DFT results

With LC-ωPBE-D3(BJ)/SMD//B3LYP-D4, we obtain for Zn-O bond cleavage in Zn(OH)(H2O)2-OZn(OH)(H2O)2 (a cluster model for In, Ga, Zn or Sn oxides such as IGZO or ITO) by H2PO4⁻ in aqueous solution (3 additional explicit waters, etchant concentration 1 mol/L, via initial coordination of the entering group to the metal) (remark: this method missed its lab check; in ωB97M-V/SMD it lies below a neighboring minimum, so is no barrier from that side; includes the metal's uptake of water; the metal may hold too few waters; forms with a further bridge, which can be much lower, were left out) a G(TS2) − G(separated reactants) for H transfer at 25 °C of -32.5 kJ mol⁻¹.
With r²SCAN-D4/SMD//B3LYP-D4, we obtain for the aqueous cleavage of the Y-O bond of YCl2(H2O)-OY(OH)2(H2O) (a cluster model of Y2O3) by H3PO4 (3 further explicit waters, etchant at 1 mol/L, a path on which the metal first binds the new group) (remark: this method missed its lab check; includes the metal's uptake of water; the metal may hold too few waters; forms with a further bridge, which can be much lower, were left out) a ΔG_TS2 relative to the free reactants (Y-O bond forming, T = 25 °C) of -164.5 kJ mol⁻¹, a Gibbs energy of the 2nd intermediate with respect to the infinitely separated reactants at 25 °C (bond retained, new group other than water coordinated to the metal) of -181.4 kJ mol⁻¹ and a Gibbs energy ΔG of transition state 3 (hydrogen transfer step) with respect to infinitely separated reactants at 25 °C of -146.4 kJ mol⁻¹.